Simulation summary

Within GGA-PBE, Nb2Se5 [I4/mmm] (at 1 GPa) is found to have a change in volume of -2.431 %.

Within GGA-PBEsol, Ga4As3P [Pmm2] is found to have a mean electron effective mass of 0.05 m_e. Measurements on GaP0.25As0.75 (alloy, F-43m) find an electron mass of 0.15 m_e (5.7e+18 carriers per cm³, 300 K, n-type, reflectivity and Faraday rotation).